| crystal | symmetry | system | theory | remark | result |
|---|---|---|---|---|---|
| gaseous FeCl | - | name: iron monochloride | binary-encounter-Bethe (BEB) theory on Hartree-Fock orbitals with an ωB97M-V threshold | not checked against measurements; Hartree-Fock's electronic state may differ from DFT's; a ground state's spin is unsure | maximum total electron ionization cross section σ$_{max}$ 6.99 Å²; E(σ$_{max}$) for electron-impact ionization 64 eV |
| 4H-SiC | P63mc | F on C's site, on the quasi-cubic site of C, net spin 0 μB at charge +1 and 1 μB at charge 0 | r²SCAN + one-dimensional multiphonon theory with HSE06 coupling | from an extrapolated curve; near or past the s-wave limit, so it only shows fast capture; such values missed their lab check badly, and real capture can be far faster | direct multiphonon-emission cross section for conduction-band electron capture at 300 K, q = +1 7.2e-14 cm² |
| interstitial N in a stack of monoclinic ZrO$_{2}$(010) between TiN(001) electrodes with 5.5 extra O per nm² | - | N = 9.2×10¹³ cm⁻², 0.7 Å from the electrode's outermost plane at interface 1 | HSE06 | one site in one model; includes a wider rearrangement of the stack; another form of the defect shifts it differently; only its sign was checked against measurements | electron barrier shift (positive for an increase in effective work function) 0.15 eV |
| clean (0001) surface of cobalt | - | reaction Mo(C6H6)2 → Mo(C6H6)* + C6H6*, surface cell area 0.84 nm² | RPBE//r²SCAN+rVV10 | r2SCAN+rVV10 missed its lab check on barriers; a higher saddle may lie on the way; a structure isn't fully relaxed; crowded by its periodic images; the saddle covers only part of the step | ΔE$_{TS}$ (vs. separated reactants) 1.34 eV |
| gas-phase dissociative electron attachment e⁻ + In(O)Me → InMe⁻ + O | - | - | CCSD(T)//ωB97X-D3(BJ) | not checked against measurements | thermodynamic threshold (T = 0 K) 3.30 eV |
| Si(100)-(2×1):H with one H on each dimer atom | - | etch step (*Si)2SiCl2 → the surface without it + SiCl2(g) (SiCl2 leaving; once the site has reacted with 1 HCl), 1.18 nm² supercell | r²SCAN+rVV10 | this method missed its lab check on barriers; a spin crossing wasn't calculated; the saddle may be that of another motion | effective activation energy E$_{a}$,eff (largest uphill climb from any state to a later one, desorption included) 3.50 eV |
| gaseous InEt2Cl | - | name: chlorodiethylindium | ωB97X-D3(BJ) | - | Hirshfeld charge of the indium atom 0.60 e; stockholder (Hirshfeld) charge on each ethyl ligand -0.13 e; Hirshfeld charge of the chlorine atom -0.33 e |
| the gas-phase reaction B(NEtMe)3 + NH3 → B(NH2)(NEtMe)2 + HNEtMe | - | - | PBE0-D3(BJ) | - | imaginary frequency of the transition state (absolute value) 1444 cm⁻¹; interatomic distance between nitrogen and hydrogen in the transition state, for the bond that breaks 1.258 Å; interatomic distance between boron and nitrogen in the transition state, for the bond that breaks 1.660 Å; length of the incipient N-H bond at the first-order saddle point 1.339 Å; length of the incipient B-N bond at the first-order saddle point 1.634 Å |
| Pca2_1 Hf$_{0.5}$Zr$_{0.5}$O$_{2}$(001) ferroelectric capacitor with IrAl(110) top and bottom electrodes in short circuit | - | 8 cation planes thick, ordered alloy, CsCl-type IrAl strained to fit the film, abrupt single-domain model, polarization counted from cubic fluorite, polarized from bottom to top, with one O moved from the film's outermost layer into the electrode at the bottom interface, one per 79 Å², neutral cell, planes counted from the interface that the polarization points away from | r²SCAN+rVV10 | not checked against measurements | Bader charge averaged over the cations in cation plane 1 2.50 e; Bader charge averaged over the cations in cation plane 2 2.67 e; Bader charge averaged over the cations in cation plane 3 2.67 e; Bader charge averaged over the cations in cation plane 4 2.67 e; Bader charge averaged over the cations in cation plane 5 2.67 e; Bader charge averaged over the cations in cation plane 6 2.67 e |
| α-Al$_{2}$O$_{3}$ (0001) (hydroxylated, bridging OH: 15.3 nm⁻²) | - | surface O atom (bonded to 2 Al, and to Si of the adsorbate; accepting an H bond from O; 0.1 Å above the adsorbate-free surface's top heavy atom) beside the adsorbed product of the step O-H* + SiH(NMe2)3 → O-SiH(NMe2)2* + HNMe2, surface concentration Γ = 0.73 nm⁻² | HSE06 ΔSCF on r²SCAN+rVV10 geometries | its lab check passed, but had no case like this; the product may have lower forms | O 1s binding energy (referenced to the vacuum level of the adsorbate-free surface, calibrated to one measured line) 535.02 eV; O 1s core-level shift with respect to the substrate line 0.87 eV |
| clean (110) surface of molybdenum | - | reaction MoOF4 → MoF4* + O* at a full inhibitor layer of acetylacetone (enol) (bound by Hacac → C5H7O2* + ½ H2; 3.3 per nm²), surface cell area 1.54 nm² | r²SCAN+rVV10 | not checked against measurements; from a constrained structure, not a true saddle; the adsorbed precursor is ionized, so this holds only at about one per cell | activation energy from the adsorbed state 1.06 eV |
| amorphous InGaZnO$_{4}$ quenched at 270 K/ps | - | O atom (of a hydroxyl; neighbours Ga at 1.89 Å (which has 4 O), Zn at 2.00 Å (4 O), In at 2.48 Å (6 O); H at 1.017 Å; 1.02 Å from the defect) at interstitial H (charge +1; as a hydroxyl; nearest metals Zn at 2.4 Å, In at 2.6 Å, Ga at 2.6 Å, In at 2.8 Å and In at 2.9 Å) | r2SCAN | such values missed their lab check; a learned potential made the glass | oxygen-17 quadrupolar coupling C_Q -4.30 MHz; asymmetry η$_{Q}$ of the quadrupole coupling tensor 0.76 |
| an isolated pair of neutral Zn and Se atoms | - | lowest electronic state found, relative to the separate atoms | scalar-relativistic Hartree-Fock | not checked against measurements | V(r = 0.6 Å) 901.1 eV; V(r = 0.7 Å) 530.2 eV; V(r = 0.8 Å) 299.3 eV; V(r = 0.9 Å) 172.8 eV; V(r = 1 Å) 104.1 eV; V(r = 1.1 Å) 64.98 eV |
| clean (0001) surface of ruthenium | - | RuO4 adsorbed on a full inhibitor layer of benzenethiol (bound by PhSH → C6H5* + S* + ½ H2; 1.9 per nm²), surface cell area 1.57 nm² | r²SCAN+rVV10 | the inhibitors move aside, over an unknown barrier | nearest-neighbour distance from the molecule's O to surface Ru 2.07 Å; elevation of the precursor's Ru above the highest non-hydrogen atom of the undisturbed layer 0.4 Å; total Bader charge of the adsorbed molecule -1.96 e |
| amorphous 3:1:1 indium-gallium-zinc oxide | - | O atom (bonded to 2 In and 1 Ga at 1.83 to 2.15 Å), melt-quench model no. 4, without defects | r²SCAN with semicore states | such values missed their lab check; a learned potential made the glass | oxygen-17 quadrupolar coupling C_Q 4.83 MHz |
| clean (110) surface of tungsten | - | reaction HfCp(OMe)3 → C8H13HfO3* + H* (by C-H scission; HfCp(OMe)3 = (cyclopentadienyl)trimethoxohafnium) at a full inhibitor layer of acetic acid (bound by AcOH → C2H3O2* + ½ H2; 7.4 per nm²), surface cell area 1.48 nm² | r²SCAN+rVV10 | the inhibitors move aside, over an unknown barrier | net Bader charge of the reacting W atom at the TS 0.18 e; net Bader charge of the reacting C atom at the TS 0.78 e; net Bader charge of the reacting H atom at the TS -0.34 e |
| amorphous indium-zinc oxide (1:2 In:Zn) | - | O atom (bonded to 2 In and 2 Zn at 1.99 to 2.23 Å) (the lower in coupling of 2 such), melt-quench model no. 1, without defects | r²SCAN with semicore states | such values missed their lab check; a learned potential made the glass | oxygen-17 quadrupolar coupling C_Q -1.94 MHz |
| clean C54 TiSi$_{2}$(001) surface | - | Si atom (bonded to 3 Cl and Si) of intact adsorbed Si2Cl6, surface concentration Γ = 0.64 nm⁻² | r²SCAN ΔSCF on r²SCAN+rVV10 geometries | not checked against measurements; the thin slab distorts; the surface is metastable, as it has a lower form; partly dissociated, with a bond stretched by over 18%; at best metastable, as a reacted form is lower; a bond of the surface opens | vacuum-referenced Si 2p3/2 binding-energy shift (work function of the adsorbate-free surface added) vs. gas-phase Si$_{2}$Cl$_{6}$ (Si bonded to 3 Cl and Si) -3.15 eV; initial-state contribution to the Si 2p3/2 core-level shift relative to Si bonded to 3 Cl and Si in gas-phase Si$_{2}$Cl$_{6}$ (work function of the adsorbate-free surface added) -0.53 eV; core-hole relaxation part of the work-function-corrected ΔE$_{B}$(Si 2p3/2) w.r.t. Si attached to 3 Cl and Si in gas-phase Si$_{2}$Cl$_{6}$ (adsorbate-free surface's φ added) -2.62 eV |
| CH$_{3}$C(O)OOH + SiF$_{3}$(CH$_{3}$) reaction yielding CH$_{3}$COOH + SiF$_{3}$(OCH$_{3}$) in water | - | 1 mol dm⁻³ in pure water, undissociated forms, no explicit solvent | ωB97M-V/C-PCM//B3LYP-D4 | checked against only a few measurements | ΔG of reaction (25 °C) -311.0 kJ/mol |
| rutile TiO$_{2}$–SnO$_{2}$ with (101) superlattice ordering | - | layer thicknesses of 2 and 1 cation planes, stress-free P21/c structure, axes labeled as in ideal rutile | PBEsol on r²SCAN+rVV10 geometries | not checked against measurements; the rutile cell can't hold a distortion that may lower it | average BEC of O along a -2.58 e; bb component of the Born effective charge tensor averaged over O sites -2.62 e; average Born effective charge of O along the c axis -3.07 e |
| amorphous 2:2:1 indium-gallium-zinc oxide | - | O atom (bonded to 2 In and 1 Ga; 3.73 Å from the defect) at interstitial H (charge +1; as a hydroxyl; nearest metals Ga at 2.4 Å, In at 2.6 Å, In at 2.7 Å, In at 3.0 Å and Ga at 3.3 Å) | r2SCAN | not checked against measurements; a learned potential made the glass; includes a lasting rearrangement of the glass; without the cell's charged background, about 0.2 eV higher per unit of positive charge; with the core hole its sign may differ | initial-state O 1s core-level binding energy shift relative to the O average in the defect-free film 0.45 eV; change in the atom's initial-state O 1s binding energy on introducing the defect 0.26 eV |
| gas-phase dissociation GeCl3(NHtBu)⁺ → GeCl3 + NHtBu⁺ (rearranged) | - | - | ωB97M-V//ωB97X-D3(BJ) | not checked against measurements; the ion is at best metastable | reaction energy for dissociation at 0 K -0.50 eV |
| wurtzite GaN | P63mc | Au on Ga's site, net spin 2 μB at charge 0 and 1 μB at charge -1 | DD-r²SCAN | from an extrapolated curve; such barriers missed their lab check, and real ones can be far lower | classical barrier for electron capture at charge state 0 (configuration-coordinate diagram) 1.30 eV; E$_{b}$,p (classical, CC diagram, q = -1 before capture) 1.28 eV |
| polar orthorhombic HfO$_{2}$ (Pca2₁) with N on 3.12% of anion sites, charge-compensated by vacancies on 1.56% of O sites | - | epitaxial (001) film, in-plane biaxial strain of +2%, Hf$_{32}$O$_{61}$N$_{2}$ supercell | HSE06 on r²SCAN+rVV10 geometries | not checked against measurements | calculated band gap (counting any defect levels) 4.59 eV |
| monoclinic hafnia | - | complex of sulfur on the oxygen site and carbon on the oxygen site, charge +1, at a 3-fold site of O, C1 symmetry, local vibrational mode: the only one, shared by the defect's C and S | HSE06 at r²SCAN's lattice | its lab check passed, but had no case like this; may lie within the host's longitudinal optical band | vibrational frequency in the harmonic approximation 866 cm⁻¹ |
| aluminum | Fm$\bar{3}$m, no. 225 | fluorine interstitial, in equilibrium with HF and H$_{2}$ at 1 bar each, compound phases excluded | PBEsol on rescaled r²SCAN geometries | not checked against measurements | log10 of the equilibrium concentration of dissolved F in atoms per host atom at 100 °C -12.3; log10 of the equilibrium concentration of dissolved F in atoms per host atom at 400 °C -8.5; log10 of the equilibrium concentration of dissolved F in atoms per host atom at 800 °C -6.7 |
| amorphous SiO$_{2}$ film surface with an areal OH density of 4.1/nm² | - | reaction O-[C4H12NSi]* + HfCp(NMe2)3 → O-Hf(C5H5)(NMe2)2* + [C4H12NSi]NMe2 (HfCp(NMe2)3 = (cyclopentadienyl)tris(dimethylamido)hafnium) at a full inhibitor layer of bis(dimethylamino)dimethylsilane (bound by SiMe2(NMe2)2 + H* → SiC4H12N* + C2H7N; 2.1 per nm²), surface cell area 1.45 nm² | optB88-vdW//r²SCAN+rVV10 | not checked against measurements; one patch of a glass that a learned potential made; the slab has a lower form | energy change of reaction from isolated reactants to adsorbed products 0.35 eV; reaction energy from the separated reactants to the separated products -0.44 eV |
| dissociation of adsorbed CH$_{3}$CH$_{2}$CH$_{2}$C into adsorbed CH$_{3}$CH$_{2}$CHC and adsorbed H on the Ru/Si-terminated (110) surface of CsCl-type RuSi | - | - | rev-vdW-DF2 | not checked against measurements | ΔE$_{rxn}$ (species adsorbed separately) -0.09 eV |
| gas-phase reaction MgCp2(CO) → MgCp2 + CO | - | - | PBE0-D3(BJ) | a ligand is only loosely held | Mg-C bond distance to the departing ligand in the reactant complex 5.270 Å; total Wiberg-Mayer bond order to the leaving ligand 0.00; Bader fragment charge of the leaving ligand before dissociation -0.02 e; electronic bond dissociation energy without fragment relaxation 9 kJ/mol |
| vacuum-separated ZrO$_{2}$ (101) slab containing 6 cation planes and constructed from the tetragonal structure (space group P42/nmc) | - | indices defined for lattice constants 3.6, 3.6, 5.2 Å, nothing adsorbed | r²SCAN+rVV10 | this method missed its lab check | expansion (+) or contraction (−) of the 1–2 cation layer spacing relative to bulk (numbering starts at the outermost layer, both faces averaged) -1.8 %; expansion (+) or contraction (−) of the 2–3 cation layer spacing relative to bulk (numbering starts at the outermost layer, both faces averaged) -0.3 %; expansion (+) or contraction (−) of the 3–4 cation layer spacing relative to bulk (numbering starts at the outermost layer, both faces averaged) -0.2 % |
| gaseous Ga(GeH3)Cl2 | - | name: dichloro(germyl)gallium | CCSD(T)//ωB97X-D3(BJ) | not checked against measurements | vertical ionization energy 10.53 eV; adiabatic ionization potential 9.68 eV; vertical electron affinity 0.38 eV; electron affinity (adiabatic) 1.50 eV; anion VDE 2.60 eV |
| the gas-phase dissociation TaOI2⁻ → TaOI + I⁻ | - | - | ωB97M-V//ωB97X-D3(BJ) | not checked against measurements; a ground state's spin is unsure | reaction energy for dissociation at 0 K 2.85 eV |